DFT results

Compound	Symmetry	Case	Functional	Result
Na3Mo2Br9	Cm	-	r²SCAN+rVV10	theoretical density 4.15 g/cc; signed distance to the hull of all other phases (positive above) 36 meV per atom; atomization energy per atom 3.23 eV/atom
Y-Pt-Ga compound YPtGa2	No. 63	non-spin-polarized	r2SCAN	calculated E_gap 0.0 eV